First-principles data

formula & space group & case & functional & lattice parameter along the a axis [Å] & b lattice parameter [Å] & c [Å] & ρ$_{calc}$ [g/cm³] & average distance from each atom to its closest neighbor [Å] & shortest Cu–neighbor distance in the first coordination shell [Å] \\
\hline
Pt$_{2}$NiAg$_{2}$Cu$_{7}$ & Pmmm, no. 47 & -3.6% (001) biaxial strain & DFT-PBEsol & 3.483 & 3.657 & 11.76 & 12.30 & 2.526 & 2.525 \\